DFT results

crystal, symmetry, case, theory, remark, result, measured
BiNbO4, No. 2, "point defect In_Bi (7-fold site), substituted fraction x = 1/4", HSE06, -, substitution energy -0.60 eV, -
LaRhAsF, No. 129, "(101) face, thickness t = 7.3 Å", HSE06, -, electron affinity 2.74 eV, -
fergusonite YTaO4, No. 15, "(110) face, thickness t = 14.2 Å", r2SCAN+rVV10, -, surface energy 1.45 J/m2, -
Zn3P2O8, No. 2, -, SevenNet-l3i5 (machine-learned potential), -, formation energy -1.91 eV/atom, Zn3P2O8 (phase not stated): formation enthalpy -2899.5 kJ/mol (298 K)
L12 TaCo3, Pm-3m, "Ga substituting for Ta, 1 in 8", PBEsol, -, substitution energy 1.05 eV, -
ZrPdSb, No. 62, "(001) face, thickness t = 4.0 Å", mBEEF, -, density of states within about 0.2 eV of the Fermi level 1.064 states/eV per atom, -
CuPN2, I-42d, "Te substituting for Cu, 1 in 8", SevenNet-l3i5 (machine-learned potential), doubtful, substitution energy 4.12 eV, -
Ba3MoO6, C2/m, "Pb substituting for Ba (6-fold site), 1 in 12", r2SCAN+rVV10, -, substitution energy 3.59 eV, -
Mg2FeO4, No. 70, "point defect Fe_Mg×, 28 atoms per supercell, pure elements as reference", MS1, doubtful: it includes the strain energy of another functional's geometry, formation energy 0.36 eV, -
Zr2InN MAX phase, -, "point defect Sc_Zr, substituted fraction x = 1/16", PBEsol, -, density of states within about 0.4 eV of the Fermi level 0.392 states/eV per atom, -
Ru3Pt2Ag, Cm, "(010) surface, 8.1 Å film", r2SCAN, -, density of states within about 0.2 eV of the Fermi level 1.277 states/eV per atom, -
TaMoS2Se2, -, "P substituting for S (next to 2 Mo and 1 Ta) in a sheet, 1 in 12", PET-OMAD-S (machine-learned potential), -, substitution energy 1.80 eV, -
NbW3Al2N6, No. 146, -, r2SCAN, -, density of states within about 0.4 eV of the Fermi level 0.379 states/eV per atom, -
V4N3, I4/mmm, "(100) surface, 4.0 Å film", PBEsol+DMFT, -, largest lasting moment of a d shell in the paramagnet 0.243 μB; largest instantaneous moment of a d shell 1.793 μB; mass enhancement of the quasiparticles 1.355, -
NbMoS2Se2, No. 156, "point defect Sb_Se (next to 3 Nb), substituted fraction x = 1/8", r2SCAN+rVV10, doubtful: it includes the strain energy of another functional's geometry, substitution energy 1.69 eV, -
Mn2Pt6Ni, No. 69, "(010) face, thickness t = 11.3 Å", HSE06, not the ground state, density of states within about 0.2 eV of the Fermi level 0.341 states/eV per atom; spin polarisation near the Fermi level -1.39 %; largest spin moment on one atom 4.140 μB, -